Calculated properties

Calculations on AlMg6Zn (P-6m2) with SG4 yield a D(E) averaged from about 0.4 eV below to about 0.4 eV above E_F of 0.381 states/eV per atom.

Calculations on Bi2GaZr6 (P-62m) with GGA-PBEsol yield a D(E) averaged from about 0.4 eV below to about 0.4 eV above E_F of 0.496 states/eV per atom.